Simulation summary

DFT (PBEsol) predicts that ScYN2 (P3m1, trigonal) has a Debye temperature from elastic constants of 457.6 K.
DFT (PBEsol) gives ScHfFe4 (F-43m, cubic) a net magnetization of 0.97 μB/atom.
PET-OMAD-S (machine-learned potential) gives α-Zr (P63/mmc) (+0.5% uniaxial strain along [0001]) a wavenumber of the lowest-lying optical phonon at the Brillouin zone centre (negative if imaginary) of 66.41 cm⁻¹.
HSE06 hybrid DFT gives ScAl3O6 (R3, rhombohedral) a calculated smallest direct gap of 7.084 eV.
PET-OMAD-S+D3(BJ) (machine-learned potential) gives In2Ga6TeSe7 (P3m1, trigonal) a mean atomic volume of 24.6 A^3/atom.
SevenNet-l3i5+D3(BJ) (machine-learned potential) predicts that SrCaSn2O6 (P4/mmm) has a wavenumber of the lowest-lying optical phonon at the Brillouin zone centre (negative if imaginary) of -206.9 cm⁻¹.
SevenNet-0 (machine-learned potential) predicts that In3PAs2 (P3m1, trigonal) has a mean atomic volume of 28.4 A^3/atom.
HSE06 hybrid DFT predicts that InGaAl2S5O (P1) (+3% biaxial strain in the (001) plane) has a calculated electronic band gap of 2.00 eV.